Calculated properties

With DFT-r2SCAN, we obtain for HfZr4Ge3 (I4/mcm) a ρλ product of 27.0 10⁻¹⁶ Ω m², a ρλ along the best axis of 16.0 10⁻¹⁶ Ω m², a resistivity–mean free path product along the least favorable axis of 41.4 10⁻¹⁶ Ω m² and a charge-current spin polarization Pj (majority spin positive) of 0.00 %.

Calculations on Al32Na5Ge4 (P-4m2) with r2SCAN+rVV10 yield a ρλ product of 13.3 10⁻¹⁶ Ω m², a ρλ along the best axis of 9.0 10⁻¹⁶ Ω m², a resistivity–mean free path product along the least favorable axis of 221.3 10⁻¹⁶ Ω m² and a charge-current spin polarization Pj (majority spin positive) of 0.00 %.

Calculations on Na4B3C21 (Amm2) with DFT-r2SCAN yield a ρλ product of 40.6 10⁻¹⁶ Ω m², a ρλ along the best axis of 26.9 10⁻¹⁶ Ω m² and a charge-current spin polarization Pj (majority spin positive) of 0.00 %.

With r2SCAN+rVV10, we obtain for Sn4CdTe5 (I4/m) a ρλ product of 128.9 10⁻¹⁶ Ω m², a ρλ along the best axis of 123.2 10⁻¹⁶ Ω m², a resistivity–mean free path product along the least favorable axis of 142.0 10⁻¹⁶ Ω m² and a charge-current spin polarization Pj (majority spin positive) of 0.00 %.

With DFT-r2SCAN, we obtain for Zr7Sc8N6 (R-3m) a ρλ product of 26.9 10⁻¹⁶ Ω m², a ρλ along the best axis of 18.7 10⁻¹⁶ Ω m², a resistivity–mean free path product along the least favorable axis of 220.0 10⁻¹⁶ Ω m² and a charge-current spin polarization Pj (majority spin positive) of 0.00 %.

Calculations on Ta3TiLiN5 (Pmm2) with DFT-r2SCAN yield a ρλ product of 25.7 10⁻¹⁶ Ω m², a ρλ along the best axis of 20.7 10⁻¹⁶ Ω m², a resistivity–mean free path product along the least favorable axis of 41.0 10⁻¹⁶ Ω m² and a charge-current spin polarization Pj (majority spin positive) of 0.00 %.

With DFT-r2SCAN, we obtain for W4Ta (I4/m) a ρλ product of 10.6 10⁻¹⁶ Ω m², a ρλ along the best axis of 10.4 10⁻¹⁶ Ω m², a resistivity–mean free path product along the least favorable axis of 10.7 10⁻¹⁶ Ω m² and a charge-current spin polarization Pj (majority spin positive) of 0.00 %.

Calculations on Au2Ti3B4 (P-3m1) with DFT-r2SCAN yield a ρλ product of 21.3 10⁻¹⁶ Ω m², a ρλ along the best axis of 18.3 10⁻¹⁶ Ω m², a resistivity–mean free path product along the least favorable axis of 31.6 10⁻¹⁶ Ω m² and a charge-current spin polarization Pj (majority spin positive) of 0.00 %.

Calculations on Zr16N17 (P-3m1) with DFT-r2SCAN yield a ρλ product of 15.8 10⁻¹⁶ Ω m², a ρλ along the best axis of 10.7 10⁻¹⁶ Ω m², a resistivity–mean free path product along the least favorable axis of 371.2 10⁻¹⁶ Ω m² and a charge-current spin polarization Pj (majority spin positive) of 0.00 %.

Calculations on W2TaScC4 (Pnma) with DFT-r2SCAN yield a ρλ product of 79.1 10⁻¹⁶ Ω m², a ρλ along the best axis of 65.5 10⁻¹⁶ Ω m², a resistivity–mean free path product along the least favorable axis of 116.8 10⁻¹⁶ Ω m² and a charge-current spin polarization Pj (majority spin positive) of 0.00 %.